Simulation summary

Calculations on Y2RuIr3Ge4 in P-4m2 with DFT (r2SCAN) yield a Ge 4s orbital occupancy per atom of 1.3, a mean energy of the filled germanium 4s states measured from the Fermi level of -9.62 eV, a Ge 4p orbital occupancy per atom of 2.8 and a mean energy of the filled germanium 4p states measured from the Fermi level of -4.08 eV.

With DFT (r2SCAN), we obtain for LaIr2Si4 in Pnma a La 5d orbital occupancy per atom of 2.6, a mean energy of the filled lanthanum 5d states measured from the Fermi level of -3.71 eV, a La 4f orbital occupancy per atom of 0.3, a mean energy of the filled lanthanum 4f states measured from the Fermi level of -2.32 eV, an Ir 5d orbital occupancy per atom of 8.0 and a mean energy of the filled iridium 5d states measured from the Fermi level of -3.65 eV.

With DFT (r2SCAN), we obtain for BaAg2BiF8 in Pmn2_1 a Bi 6p orbital occupancy per atom of 0.9, a mean energy of the filled bismuth 6p states measured from the Fermi level of -5.08 eV, a F 2p orbital occupancy per atom of 5.7 and a mean energy of the filled fluorine 2p states measured from the Fermi level of -3.73 eV.

Calculations on PdCr2Ta4Se12 in C2/m with r2SCAN+rVV10 yield a Pd 4d orbital occupancy per atom of 9.0, a mean energy of the filled palladium 4d states measured from the Fermi level of -3.20 eV, a Cr 3d orbital occupancy per atom of 4.9, a mean energy of the filled chromium 3d states measured from the Fermi level of -2.24 eV, a Ta 5d orbital occupancy per atom of 3.8 and a Se 4p orbital occupancy per atom of 4.4.

Calculations on Sc3AuZn8 in R3m with DFT (r2SCAN) yield a Sc 3d orbital occupancy per atom of 2.2, a mean energy of the filled scandium 3d states measured from the Fermi level of -1.74 eV, an Au 5d orbital occupancy per atom of 9.7, a mean energy of the filled gold 5d states measured from the Fermi level of -5.05 eV, a Zn 3d orbital occupancy per atom of 10 and a mean energy of the filled zinc 3d states measured from the Fermi level of -7.74 eV.

With r2SCAN+rVV10, we obtain for Pb3SnTe4 in Pmn21 a Pb 6s orbital occupancy per atom of 1.9, an occupied Pb 6s band centre relative to the VBM of -7.90 eV, a Pb 6p orbital occupancy per atom of 1.8, a Sn 5s orbital occupancy per atom of 1.9, an occupied Sn 5s band centre relative to the VBM of -6.04 eV and a Sn 5p orbital occupancy per atom of 1.9.

With DFT (r2SCAN), we obtain for Pb3Si2B6O16 in P-1 a Pb 6s orbital occupancy per atom of 1.9, an occupied Pb 6s band centre relative to the VBM of -5.02 eV, a Pb 6p orbital occupancy per atom of 0.8, an occupied Pb 6p band centre relative to the VBM of -3.16 eV, a Si 3p orbital occupancy per atom of 0.9 and an occupied Si 3p band centre relative to the VBM of -5.23 eV.

With DFT (r2SCAN), we obtain for cubic perovskite RbPbF3 in Pm-3m a Rb 4p orbital occupancy per atom of 6.0, an occupied Rb 4p band centre relative to the VBM of -11.32 eV, a Pb 6s orbital occupancy per atom of 1.9, an occupied Pb 6s band centre relative to the VBM of -5.88 eV, a Pb 6p orbital occupancy per atom of 0.7 and an occupied Pb 6p band centre relative to the VBM of -4.98 eV.